DFT results

- the reaction Al(N(CH3)2)2(iPr-amd)* → Al(N(CH3)2)2* + iPr-amd* on Al-terminated θ-CuAl2(001), iPr-amd: N,N'-diisopropylacetamidinate: harmonic transition-state theory on r2SCAN+rVV10//rev-vdW-DF2 (remark: the same calculation in rev-vdW-DF2 missed its lab check on barriers; the surface itself rearranges; a much lower path may exist; DFT didn't follow the whole path) 200 °C forward rate constant, log10(k/s⁻¹) -11.5, 300 °C forward rate constant, log10(k/s⁻¹) -7.2, 400 °C forward rate constant, log10(k/s⁻¹) -4.1, log10 of the reverse rate coefficient in s⁻¹ per surface site at 300 °C, for unit coverages of the reacting species -8.4, base-10 logarithm of the reactive sticking coefficient at 300 °C -9.1
- V_O-2H complex in a-InGaZnO with In:Ga:Zn = 1:4:1, Fermi level at the conduction band minimum, against ½O2 and ½H2: HSE06 (remark: a learned potential made the glass; not checked against measurements) std. dev. of formation energy over sites, q = +2 0.49 eV, std. dev. of formation energy over sites, q = 0 0.34 eV
- trisilylamine adsorbed on Mo(110), with half a layer of O in threefold hollows (2×1), coverage 0.89 per nm², intact: vdW-DF2 (remark: not checked against measurements; at best metastable, as a reacted form is lower in r2SCAN+rVV10) adsorbate binding energy Eb (more negative = stronger binding) -0.68 eV
- amorphous In-Zn-O with In:Zn = 1:1, Zn atom (neighbours O at 1.91, 1.96, 1.97 and 2.04 Å; nearest metal In at 2.91 Å; 3.96 Å from the defect) at interstitial H (charge +1; as a hydroxyl; nearest metals In at 2.3 Å, Zn at 2.5 Å, In at 2.6 Å, In at 2.6 Å and In at 2.9 Å): HSE06 ΔSCF on r2SCAN geometries (remark: not checked against measurements; a learned potential made the glass; without the cell's charged background, about 0.2 eV higher per unit of positive charge) Zn 2p BE shift vs. mean Zn BE of the defect-free film 0.07 eV
- B-substituted GaN in the layered hexagonal phase, kept flat, with B at 4.17% cation-site occupancy, stress-free, one quasi-random Ga46B2N48 cell: LDA (remark: not checked against measurements) total energy difference with respect to the wurtzite phase 474.3 meV per formula unit
- the reaction B2* → 2 B* on Ni-terminated δ-Ni2Si(100) (axes b < a < c): harmonic transition-state theory on r2SCAN+rVV10//rev-vdW-DF2 (remark: the same calculation in rev-vdW-DF2 missed its lab check on barriers; the saddle has no imaginary mode on a rigid slab; the surface itself rearranges; a lower minimum than the products' lies just after the saddle) log10 of the reverse rate coefficient in s⁻¹ per surface site at 300 °C, for unit coverages of the reacting species 10.3
- rutile-phase TiO2 containing 1 Al and 1 Ta in place of Ti atoms per 16 formula units, lowest arrangement found, stress-free, space group Fmmm, the ideal rutile cell's axes a ≤ b, single domain at 0 K and fixed strain: PBEsol (remark: the same calculation in r2SCAN+rVV10 missed its lab check; undoped rutile TiO2 comes out much too soft) differential permittivity along c averaged over fields from −1 to +1 MV/cm 284, field-induced polarization at 1 MV/cm along the c axis 25.09 μC/cm², stored energy density U under an electric field of 1 MV/cm along c 9.92 J/cm³
- wurtzite Al0.67Sc0.33N with Y on 2.08% of the cation sites, stress-free, one quasi-random Al31Sc16YN48 cell: r2SCAN+rVV10 mean basal-plane Born effective charge of N (⊥ c) -2.77 e, average Born effective charge of N, ∥ c -2.94 e
- gas-phase reaction InMe2(nPr) → InMe2 + nPr: CCSD(T)//PBE0-D3(BJ) (remark: not checked against measurements) bond dissociation enthalpy, ΔH_298 252.4 kJ mol⁻¹
- gaseous MoHF5⁻, doublet, anion of: pentafluorohydridomolybdenum: ωB97X-D3(BJ) Mo-H internuclear distance 1.699 Å, shortest center-to-ligand Mo-F distance 1.853 Å, maximum centre-to-ligand Mo–F distance 1.936 Å, smallest angle subtended at molybdenum by two bonded fluorine atoms 82 °, largest ∠F–Mo–F 171 °, narrowest F–Mo–H angle 76 °
- NbP (niobium monophosphide) (I41md, tetragonal), freestanding 1.09-nm-thick (112)-oriented thin film, 10 atomic layers, unlike faces with the top one Nb-terminated: PBEsol on rescaled r2SCAN geometries (remark: functionals differ widely on its moments) maximum atomic magnetic moment 0.00 μB
- a-In–Ga–Zn–O with cation ratio In:Ga:Zn = 3:2:1, Ga atom (neighbours O at 1.88, 1.88 and 1.92 Å; H at 1.66 Å; nearest metal In at 2.96 Å; 1.66 Å from the defect) at an O vacancy holding one H (charge 0; as H on metal; the missing O was bonded to 2 In, 1 Ga and 1 Zn; nearest metals Ga at 1.9 Å, In at 2.4 Å, Zn at 2.5 Å, In at 2.6 Å and In at 3.6 Å): r2SCAN (remark: a learned potential made the glass; it may ionize in a larger cell; this form is never the stable one in HSE06) s contribution to the local spin moment in the PAW sphere -0.004 electrons, p-projected spin density integrated over the atomic PAW sphere 0.013 electrons, d-orbital spin population in the atom's PAW sphere 0.015 electrons
- Hf (hafnium metal) (P63/mmc, hexagonal), diffusion of interstitial Ru: optB86b-vdW on r2SCAN geometries (remark: not checked against measurements; a lower path may be missing) formation energy of the highest transition state for Ru migration, referenced to bulk Ru 1.88 eV
- native oxide of tungsten, modeled as amorphous WO3 with 4.1 OH per nm², reaction [C4H9O3P]H* + MoCl5 → [C4H9O3P]MoCl4* + HCl at a full inhibitor layer of butylphosphonic acid (bound by BuPO3H2 + OH* → PC4H10O3* + H2O; 1.4 per nm²), 1.46 nm² cell, gas at 10 Pa: transition-state theory on optB88-vdW//r2SCAN+rVV10 (remark: not checked against measurements; a chelated product may be lower; no saddle was found; one patch of a glass that a learned potential made; the products lie above the transition state; with estimated vibrations) common logarithm of the net per-site reaction rate in s⁻¹ at 250 °C, competition from other reactions ignored -0.1, common logarithm of the net per-site reaction rate in s⁻¹ at 400 °C, competition from other reactions ignored 0.4, common logarithm of the net per-site reaction rate in s⁻¹ at 550 °C, competition from other reactions ignored 0.8
- gas-phase reaction BiH2(vinyl) → BiH + C2H4: ωB97M(2)//PBE0-D3(BJ) (remark: not checked against measurements; spin-orbit coupling is treated only roughly) ΔH_rxn at 298 K -21.0 kJ mol⁻¹
- gas-phase dissociation Mo(O)Me → MoO + CH3: B2GP-PLYP-D3(BJ)//ωB97X-D3(BJ) (remark: not checked against measurements) bond strength (BDE, 0 K) 2.88 eV